r²SCAN+rVV10 run on monoclinic BaHS(BH4) [Cm] finished: bulk modulus = 20 GPa
r²SCAN run on cubic YbAg5 [F-43m] finished: bulk modulus = 82 GPa
r²SCAN run on CsRb(N3)2 [P4/mbm] finished: bulk modulus = 19 GPa
r²SCAN run on rhombohedral lithium bismuthate [R3c] finished: bulk modulus = 105 GPa
r²SCAN+U run on trigonal MgNiF6 [P312] finished: bulk modulus = 76 GPa
r²SCAN+rVV10 run on orthorhombic AcZrO2N [Pnma] finished: bulk modulus = 182 GPa
r²SCAN run on tetragonal PbPa2ZrO8 [I-4] finished: bulk modulus = 139 GPa
r²SCAN run on cubic antiperovskite Ca3PN finished: bulk modulus = 69 GPa
r²SCAN+rVV10 run on monoclinic PbSn4SiO4(PO4)2 [Cc] finished: bulk modulus = 20 GPa
r²SCAN run on tetragonal LiB3 [P4/mbm] finished: bulk modulus = 117 GPa
r²SCAN+rVV10 run on Cs2SrH4 [I4/mmm] finished: bulk modulus = 16 GPa
r²SCAN run on rhombohedral TbZrS2 [R-3m] finished: bulk modulus = 120 GPa
PBEsol run on CaHo3Ni4B16 [I-4m2] finished: bulk modulus = 194 GPa
PBEsol run on orthorhombic HoCuAl2 [Cmcm] finished: bulk modulus = 96 GPa
r²SCAN run on rhombohedral AgPaO3 [R-3c] finished: bulk modulus = 149 GPa
r²SCAN+rVV10 run on hexagonal Pa5AlSb3 [P6_3/mcm] finished: bulk modulus = 108 GPa
r²SCAN run on Tl6ZrSi2F18 [P-31m] finished: bulk modulus = 34 GPa
PBEsol run on orthorhombic Cu2BeF6 [Pnma] finished: bulk modulus = 29 GPa
r²SCAN run on double perovskite Ba2ZnMoO6 finished: bulk modulus = 141 GPa
r²SCAN run on orthorhombic Nb3Re [Immm] finished: bulk modulus = 222 GPa
r²SCAN run on trigonal CaIn4P4 [P-3m1] finished: bulk modulus = 62 GPa